Calculated properties

Rb2SCl6 (space group #225) by TASK → calculated min. direct gap 2.868 eV